Simulation summary

Task: estimate the HSE06 + spin-orbit coupling result for holes in Ca4Mg4Fe3H22 (P-43m) (remark: The holes are so heavy that they may hop rather than move in bands, which the calculation assumes).
Answer: Seebeck coefficient at 900 K and a carrier concentration of 1e+18 cm⁻³ 957 uV/K, Seebeck coefficient at 900 K and a carrier concentration of 1e+19 cm⁻³ 759 uV/K, Seebeck coefficient at 900 K and a carrier concentration of 1e+20 cm⁻³ 561 uV/K and Seebeck coefficient at 900 K and a carrier concentration of 1e+21 cm⁻³ 364 uV/K